{"compound": "InGaZnO₄ in the amorphous phase", "system": "O atom (bonded to 1 In, 2 Ga and 1 Zn; 3.60 Å from the defect) at interstitial H (charge +1; as a hydroxyl; nearest metals Ga at 2.5 Å, Zn at 2.5 Å, Zn at 2.7 Å, Ga at 2.7 Å and Ga at 2.8 Å)", "method": "HSE06 on r2SCAN geometries", "remark": "such values missed their lab check; a learned potential made the glass; includes a lasting rearrangement of the glass", "NQCC C_Q for ¹⁷O [MHz]": 3.20}